Calculated properties

* an O vacancy with added 2 F near the interface of amorphous HfO2 on amorphous In2O3, 0.6 Å into the amorphous In2O3 from interface 1: TASK (remark: one site in one model; shallow levels aren't counted) stable charge with the Fermi level at the VBM of amorphous In2O3 2 e, stable charge with the Fermi level at the CBM of amorphous In2O3 0.00 e